First-principles data

When a surface Ta atom (bonded to H and 10 Ta; level with the adsorbate-free surface's top heavy atom) beside reacted SiH2I2 (split into SiH (on Ta), H (on Ta) and 2 × I (on Ta)) on bare Ta(110) (coverage 0.81 per nm²) is calculated with RPBE ΔSCF on r2SCAN+rVV10 geometries (remark: its lab check passed, but had no case like this; other products may be lower), the E_B(Ta 4f7/2) (E_F = 0, calibrated to one experimental line) is 21.86 eV and the tantalum 4f7/2 core-electron binding energy shift (ΔCEBE) from the same level in the substrate is 0.29 eV.